Simulation summary

Crystal & Symmetry & System & Method & Remark & Result \\
\hline
the reaction Rh(EtCp)(cod)* → Rh(cyclo[CH2CH2CHCHCH2CHCHCH])(EtCp)* + H* on Rh(211) & - & cod: 1,5-cyclooctadiene & harmonic transition-state theory on RPBE//rev-vdW-DF2 & the barrier may be far too high, as the path may not begin at the reactant's lowest pose; the reactant is unbound in this method, so this means little & log10 of the forward rate constant in s⁻¹ at 200 °C 3.0; log10 of the forward rate constant in s⁻¹ at 300 °C 4.6; log10 of the forward rate constant in s⁻¹ at 400 °C 5.8 \\
amorphous SiO$_{2}$ with 4.1 OH/nm² & - & reaction O-H* + RuCp2 → O-Ru(C5H5)* + CpH (RuCp2 = bis(cyclopentadienyl)ruthenium) at a full inhibitor layer of bis(dimethylamino)dimethylsilane (bound by SiMe2(NMe2)2 + H* → SiC4H12N* + C2H7N; 2.1 per nm²), less one molecule per cell,, 1.45 nm² cell & r²SCAN+rVV10 & one patch of a glass that a learned potential made; the reference layer relaxed to a lower form; the slab has a lower form & Bader charge of the reacting O atom at the transition state -1.47 e; Bader charge of the reacting H atom at the transition state 0.47 e; Bader charge of the reacting Ru atom at the transition state 0.78 e; Bader charge of the reacting C atom at the transition state -0.18 e \\
amorphous phase of In-Ga-Zn-O with 1:3:6 cation stoichiometry & - & Zn atom (bonded to 5 O; 2.65 Å from the defect) at an O vacancy holding one H (charge +1; as H on metal; the missing O was bonded to 1 Ga and 2 Zn; nearest metals Ga at 1.8 Å, Zn at 1.9 Å, Zn at 2.3 Å, Zn at 2.6 Å and Ga at 3.3 Å) & HSE06 on r²SCAN geometries & such values missed their lab check; a learned potential made the glass & ⁶⁷Zn NQCC (C_Q) 23.7 MHz \\
amorphous InGaZnO$_{4}$ & - & O atom (of a hydroxyl; neighbours Ga at 1.90 Å (which has 4 O), In at 2.17 Å (5 O); H at 0.981 Å; 0.98 Å from the defect) at interstitial H (charge +1; as a hydroxyl; nearest metals Ga at 2.5 Å, Ga at 2.6 Å, In at 2.6 Å, Ga at 2.9 Å and Zn at 3.1 Å) & r2SCAN meta-GGA & not checked against measurements; a learned potential made the glass; without the cell's charged background, about 0.2 eV higher per unit of positive charge; with the core hole its sign may differ & O 1s BE shift (initial state only) vs. mean O BE of the defect-free film 1.08 eV; defect-induced initial-state shift in the O 1s binding energy of the same atom 2.12 eV \\
amorphous HfO2 with 6.7 OH per nm² & - & reaction [C6H6N]* + MoO2Cl2 → Cl* + [C6H6N]MoO2Cl at a full inhibitor layer of aniline (bound by aniline + OH* → C6H6N* + H2O; 4.2 per nm²), 1.19 nm² cell, gas at 10 Pa & transition-state theory on HSE06-D3(BJ)//r²SCAN+rVV10 & not checked against measurements; an unconfirmed saddle; one patch of a glass that a learned potential made; with estimated vibrations & log10 of the first-order rate constant for reaction of the adsorbed species, in s⁻¹, at 400 °C 5.0 \\
amorphous InZnO_x (In/Zn = 1/5) & - & Zn atom (bonded to 4 O; 3.98 Å from the defect) at an O vacancy holding one H (charge -1; as H on metal; the missing O was bonded to 4 Zn; nearest metals Zn at 1.8 Å, Zn at 1.9 Å, Zn at 2.2 Å, Zn at 2.8 Å and Zn at 3.4 Å) & LAK on r²SCAN geometries & such values missed their lab check; a learned potential made the glass; it may ionize in a larger cell; metals trap two of the electrons, and in HSE06 such forms are almost never as stable as charge +1 & ⁶⁷Zn NQCC (C_Q) -26.6 MHz \\
amorphous phase of In-Ga-Zn-O with 3:1:1 cation stoichiometry & - & nearest metal to an H on metal at interstitial H (charge -1) & HSE06 ΔSCF on r²SCAN geometries & not checked against measurements; a learned potential made the glass; without the cell's charged background, about 0.2 eV higher per unit of positive charge; most sites include a lasting rearrangement of the glass; most sites probably have a lower form & In 3d binding energy minus its mean value in the defect-free film (averaged over 10 In sites) -0.17 eV; ΔE$_{B}$(In 3d) relative to the In average in the defect-free film (minimum of 10 In sites) -0.49 eV; In 3d BE shift vs. the defect-free film's In mean (highest of 10 sites occupied by In) 0.14 eV; In 3d core-level shift (CLS) from the mean In 3d binding energy of the defect-free film, averaged over the 3 sites with 4 O and 1 H nearest neighbours 0.00 eV; In 3d core-level shift (CLS) from the mean In 3d binding energy of the defect-free film, averaged over the 7 sites with 5 O and 1 H nearest neighbours -0.24 eV \\
cyclo-C(CH$_{2}$CH$_{3}$)CH$_{2}$CH$_{2}$CH$_{2}$CH$_{2}$CH adsorption structure on Mo(110) & - & - & rev-vdW-DF2 & this method missed its lab check on binding energies & adsorption free energy in the harmonic approximation at 200 °C and 10 Pa -0.29 eV; adsorption free energy in the harmonic approximation at 300 °C and 10 Pa 0.00 eV; adsorption free energy in the harmonic approximation at 400 °C and 10 Pa 0.29 eV \\
gas-phase reaction CdEt → Cd + Et & - & - & a collision-limit estimate on CCSD(T)//PBE0-D3(BJ) & not checked against measurements; at the collision or kT/h limit & log10 of an upper bound on the high-pressure rate constant in s⁻¹ at 200 °C 13.0; log10 of an upper bound on the high-pressure rate constant in s⁻¹ at 300 °C 13.1 \\
wurtzite Al0.67Sc0.33N with Si on 4.17% of the cation sites and C on 4.17% of the anion sites & - & stress-free, one quasi-random Al30Sc16Si2C2N46 cell & r²SCAN+rVV10 & not checked against measurements & unit-cell parameter a 3.265 Å; c-axis length 4.978 Å \\
MnP-type PdSi & Pnma & - & RPBE//rev-vdW-DF2 & counts from a falsely ferromagnetic state of an element & formation enthalpy at 298 K including harmonic vibrational contributions -0.510 eV atom⁻¹ \\
reaction RuO(dmbd)* → RuO* + dmbd* on Ru(10-15) & - & dmbd: 2,3-dimethylbutadiene & optB88-vdW//rev-vdW-DF2 & this method puts whole depositions too far uphill & energy change of the surface reaction, each species adsorbed on its own -0.66 eV \\
pseudomorphic Ni on Ta(110) & - & 1 monolayer & r²SCAN+rVV10 & - & WF 4.12 eV; d$_{min}$(first layer–Ta_sub) 2.45 Å; net Bader charge per atom of the first layer -0.45 e; size of the outermost atomic layer's Hirshfeld spin moment, per atom 0.00 Bohr magnetons; top-layer ε$_{d}$ relative to E$_{F}$ -1.32 eV \\
amorphous Al2O3 with 7.2 OH per nm² & - & Mo(CO)6 adsorbed on a full inhibitor layer of benzenethiol (bound by PhSH + OH* → C6H5S* + H2O; 2.7 per nm²), less one molecule per cell,, 1.11 nm² cell, gas at 10 Pa & transition-state theory on r²SCAN+rVV10 & not checked against measurements; a better pose may have been missed; one patch of a glass that a learned potential made; the slab has a lower form; with estimated vibrations & log10 of the equilibrium fractional coverage of the molecular (non-dissociated) precursor state at 250 °C, ignoring its reactions -7.0 \\
reaction [Sn(OH)$_{4}$(H$_{2}$O)$_{2}$] + C$_{6}$H$_{6}$O$_{2}$ ⇌ [Sn(C$_{6}$H$_{4}$O$_{2}$)(OH)$_{2}$(H$_{2}$O)$_{2}$] + 2 H$_{2}$O in aqueous solution & - & ligand, in any protonation state: catecholate & r²SCAN-D4/SMD//B3LYP-D4 with no outer waters & not checked against measurements, and ωB97M-V/SMD's mean absolute error on binding constants is 8.1 log units & log K at 25 °C 5.3 \\
Si(100)-(2×1) with H-Si-Si-H surface dimers & - & reaction Si-H* + MoCl5 → Si-Cl* + MoHCl4 (ligand's swap with surface hydrogen), 1.18 nm² cell & transition-state theory on HSE06-D3(BJ)//r²SCAN+rVV10 with a CCSD(T) cluster correction & not checked against measurements & log10 of the rate constant in s⁻¹ from the adsorbed state at 300 °C 5.3; log10 of the rate constant in s⁻¹ from the adsorbed state at 400 °C 6.3 \\
bare TiSi$_{2}$(001) in the C54 phase & - & reaction HfCl4 → HfCl3* + Cl* at a full inhibitor layer of ethanol (bound by EtOH → C2H5O* + H*; 5.1 per nm²), 1.57 nm² cell & r²SCAN+rVV10 & not checked against measurements; other bonds change too; the inhibitors move aside, over an unknown barrier; the slab has a lower form & reaction energy before product desorption, relative to the separated reactants -0.02 eV \\
free pair of neutral manganese and cadmium atoms & - & lowest electronic state found, spin-unrestricted & scalar-relativistic ωB97M-V & unlike r2SCAN's & N↑ − N↓ at 0.8 Å separation 1 \\
the aqueous cleavage of the Si-N bond of Si(NH2)2F-NHSiH3 (a cluster model of silicon nitride) by HF with H3O⁺ & - & 3 further explicit waters, etchant at 1 mol/L, its parts already together, associative path & ωB97M-V/SMD//B3LYP-D4 & this method missed its lab check; in ωB97M-V/SMD it lies below a neighboring minimum, so is no barrier from that side & G$_{rel}$ of the 3rd TS (H transfer, T = 25 °C, zero at separated reactants) -104.3 kJ/mol \\
wz-GaN with a cation-site La concentration of 33.3% & - & stress-free, one quasi-random Ga32La16N48 cell & DFT (PBEsol) & not checked against measurements & static dielectric constant perpendicular to c at fixed strain 18.52; ε$_{∥}$(0) for E ∥ c at fixed strain 20.97 \\
a free-standing (110) film of 8 cation layers cut from polar orthorhombic (Pca21) Hf0.5Zr0.5O2 & - & polar axis c, Hf and Zr in alternate planes, with 1 × (3 O replaced by 2 N) on each face per 37 Å² cell & r²SCAN+rVV10 & not checked against measurements & bulk-referenced out-of-plane strain between cation planes 1 and 2 (labeled from the higher-vacuum-level side) -14.8 %; bulk-referenced out-of-plane strain between cation planes 2 and 3 (labeled from the higher-vacuum-level side) 2.3 %; bulk-referenced out-of-plane strain between cation planes 3 and 4 (labeled from the higher-vacuum-level side) 1.3 %; bulk-referenced out-of-plane strain between cation planes 4 and 5 (labeled from the higher-vacuum-level side) -0.7 %; bulk-referenced out-of-plane strain between cation planes 5 and 6 (labeled from the higher-vacuum-level side) 3.0 %; bulk-referenced out-of-plane strain between cation planes 6 and 7 (labeled from the higher-vacuum-level side) -1.3 % \\
IrSi & Pnma & O interstitial defect ($\mathrm{O_{i}}$), another low site, O next to 2 Si and 1 Ir, 1.39 Å from the nearest ideal Si site & RPBE on rescaled r²SCAN geometries & not checked against measurements & energy above the r2SCAN ground-state configuration (O coordinated by 1 Si and 3 Ir, ZPE not included) -0.04 eV \\
CH3 on Se's site in free-standing monolayer 2H-WSe2 & - & - & HSE06 hybrid DFT & the same atoms are lower as another defect; not checked against measurements & formation energy when neutral (from graphite, H2 gas and solid Se) 3.16 eV \\
hexafluoroacetylacetone (enol) adsorbed on hydroxylated monoclinic ZrO2(-111), with 4.5 bridging OH per nm² & - & coverage 0.75 per nm², intact & RPBE-D3//r²SCAN+rVV10 & not checked against measurements; at best metastable, as a reacted form is lower in r2SCAN+rVV10; a bond of the surface opens & adsorption energy E$_{ads}$ (negative = exothermic) -0.93 eV \\
Si-N hydrolysis reaction, assisted by H$_{2}$PO$_{4}$⁻, in aqueous etching of silicon nitride (modeled as a Si(NHSiH$_{3}$)$_{2}$(OH)-NHSiH$_{3}$ cluster) & - & 3 further explicit waters, etchant at 1 mol/L, associative path & B3LYP-D4/C-PCM & this method missed its lab check; ωB97M-V's Si-N barriers are far below those from measured etch rates & Gibbs free energy increase at 25 °C between the two points that define the ωB97M-V barrier 70.7 kJ/mol \\
OH-covered Cu$_{2}$O(100) (5.6 bridging OH per nm²), a model for native Cu oxide & - & reaction RuCpEt(CO)2 → C9H9O2Ru* + H* (by C-H scission; RuCpEt(CO)2 = dicarbonyl(cyclopentadienyl)(ethyl)ruthenium), 1.43 nm² cell, gas at 10 Pa & transition-state theory on r²SCAN+rVV10 & this method missed its lab check on sticking probabilities; with estimated vibrations & log10 of the frequency factor for reaction of the adsorbed molecule in s⁻¹ at 250 °C 12.9; log10 of the first-order rate constant for reaction of the adsorbed species, in s⁻¹, at 250 °C -0.1 \\
gas-phase reaction RuCp(dmpd) + NH3 → Ru(dmpd)(NH2) + CpH & - & dmpd: 2,4-dimethylpentadienyl & transition-state theory on r²SCAN-D4//PBE0-D3(BJ) & not checked against measurements; the saddle lies below the separated products; the barrier from the reactants' complex may be much higher & log10(k$_{obs}$/s⁻¹) under pseudo-first-order conditions, 100 Pa co-reactant, 200 °C -15.6; log10(k$_{obs}$/s⁻¹) under pseudo-first-order conditions, 100 Pa co-reactant, 300 °C -12.0; log10(k$_{obs}$/s⁻¹) under pseudo-first-order conditions, 100 Pa co-reactant, 400 °C -9.9 \\
Ga-doped tetragonal (P42/nmc) Hf$_{0.5}$Zr$_{0.5}$O$_{2}$ with Ga on 12.5% of cation sites and compensating vacancies on 3.12% of O sites & - & clamped to the polar phase's (111) plane at -2% biaxial strain, in its own lowest orientation, one quasi-random Hf14Zr14Ga4O62 cell & r²SCAN+rVV10 & the tetragonal cell is distorted, and is tetragonal only on average & average QTAIM atomic charge of Ga 1.98 e; average QTAIM atomic charge of Hf 2.73 e; average QTAIM atomic charge of Zr 2.69 e; average QTAIM atomic charge of O -1.35 e \\
gas-phase reaction SiMe3(OtBu) → SiMe3(OH) + Me2C=CH2 & - & - & PBE0-D3(BJ) & not checked against measurements & reaction enthalpy ΔH$_{r}$ at T = 298 K 61.3 kJ/mol; entropy of reaction at 298 K and 1 bar 187 J/(mol K) \\
gaseous N,N'-di-tert-butylacetamidine (HtBu-amd) & - & C atom (bonded to N and 3 C; C-N 1.47 Å, C-C 1.53 Å), isolated molecule & PBEsol ΔSCF on r²SCAN+rVV10 geometries & - & binding energy E$_{b}$ of the carbon 1s level with respect to the vacuum level on a scale anchored to one measured peak 291.55 eV; C 1s binding energy shift relative to C bonded to 4 H in gas-phase CH$_{4}$ 0.71 eV \\
single Ni adatom on monolayer MoS2 under 1.5% of biaxial tension & - & - & r²SCAN+rVV10 & this method missed its lab check on barriers & lowest hopping diffusion barrier 0.864 eV \\
organosilicate glass (SiCOH) with one methyl group to each Si (modelled as Si22C22O33H66) & - & reaction Si-CH3 + HF → Si-F + CH4 of one molecule with one Si-CH3 bond, at one 1.84 Å bond picked as typical, with the attacked Si bonded to 3 O and 1 C, and the leaving C to 3 H and 1 Si at angles of 110°, 111° and 113° to the bond & r²SCAN+rVV10 & the glass is a bond-switching model & calculated zone-centre energy gap of the cell prior to the molecule's arrival 5.91 eV; calculated Γ–Γ gap of the periodic cell at the reactant-complex geometry 5.92 eV; calculated Γ-point band gap of the cell at the transition state 5.92 eV; calculated Γ-point band gap of the product supercell 5.90 eV \\